{"compound": "Ta2MoAlN2", "space_group": "P4/nmm", "system": "Zn substituting for Al, 1 in 8", "method": "HSE06", "remark": "doubtful", "substitutional energy [eV]": 0.23}
{"compound": "zinc-blende GaN", "space_group": "F-43m", "system": "Ag substituting for Ga, 1 in 16", "method": "r2SCAN+D3(BJ)", "substitutional energy [eV]": 6.09}
{"compound": "FeIr5", "space_group": "Cm", "system": "(010) surface, 6.8 Å film", "method": "HSE06", "calculated energy band gap [eV]": 0.00}
{"compound": "LaYb3S6", "space_group": "P21/m", "system": "Cl substituting for S (site 1 of 6), 1 in 24", "method": "r2SCAN", "remark": "doubtful", "density of electronic states g(E) within roughly 0.4 eV on either side of the Fermi level [states/eV per atom]": 3.438}
{"compound": "Mg2Sc3Pt3", "space_group": "P63/mcm, no. 193", "system": "Ir_Pt center, substituted fraction x = 1/12", "method": "LDA", "remark": "doubtful: it includes the strain energy of another functional's geometry", "substitutional energy [eV]": 0.80}
{"compound": "FeCo4Ni8", "space_group": "C2/m, no. 12", "method": "PBEsol", "atomic volume [Å3/atom]": 10.5}
{"compound": "Na2HgSnSe4", "space_group": "I-4, no. 82", "method": "HSE06", "calculated largest energy gap near the Fermi level [eV]": 1.987, "calculated energy gap between occupied and unoccupied states [eV]": 1.987}
{"compound": "Sn4SbAs2", "space_group": "I-42m", "system": "(101) surface, 5.2 Å film", "method": "HSE06", "workfunction [eV]": 4.51}
{"compound": "(100)-oriented V7Mo2 surface", "space_group": "C2/m, no. 12", "system": "9.0 Å slab", "method": "HSE06", "remark": "doubtful: it includes the strain energy of another functional's geometry", "surface energy per unit area [J/m2]": 3.00}
{"compound": "Na2CdSiS4", "space_group": "I-42m, no. 121", "method": "PET-OMAD-S (machine-learned potential)", "elastic stiffness coefficient c44 [GPa]": 10.44, "frequency of the highest optical mode at Γ in the computed cell [cm-1]": 490.6, "Hill-averaged Poisson ratio": 0.293, "polycrystalline longitudinal sound velocity [km/s]": 4.040, "isotropic aggregate VS [km/s]": 2.187, "Debye characteristic temperature from elastic data [K]": 266.6}
{"compound": "Au7GaSn2Sb2", "space_group": "I4/mmm, no. 139", "system": "Va_Au[0] center (10-fold site), 24-atom host supercell", "method": "BEEF-vdW", "density of electronic states g(E) within roughly 0.4 eV on either side of the Fermi level [states/eV per atom]": 0.436}
{"compound": "Sr3V2O8", "space_group": "R-3m", "system": "Te substituting for V, 1 in 4", "method": "PBEsol", "remark": "doubtful", "total spin moment ms of the cell [μ_B]": 0.440, "largest on-site spin moment [μ_B]": 0.091}
{"compound": "Li2Al2SeS3", "space_group": "C2, no. 5", "method": "HSE06", "ρ [g/cm³]": 2.456, "average nearest-neighbor distance ⟨dNN⟩ [Å]": 2.318, "lattice parameter along the a axis [Å]": 11.72, "b-axis length [Å]": 5.608, "length of lattice vector c [Å]": 5.669, "conventional unit cell angle β [°]": 118.1}
{"compound": "(11-20)-oriented Pb2SnSSe2 surface", "space_group": "P-3m1, no. 164", "system": "4.2 Å slab", "method": "PBEsol", "ionization potential [eV]": 4.62}
{"compound": "AuAg4", "system": "film, in (001) orientation,, approx. thickness: 10 Å, orientation: {100} (parent cubic basis), substitution: Pd for outermost Ag", "method": "LDA", "density of electronic states g(E) within roughly 0.2 eV on either side of the Fermi level [states/eV per atom]": 0.554}
{"compound": "(100)-oriented Fe2Pt4Pd3 surface", "space_group": "C2/m, no. 12", "system": "8.2 Å slab", "method": "PBEsol+DMFT", "calculated energy band gap [eV]": 0.00}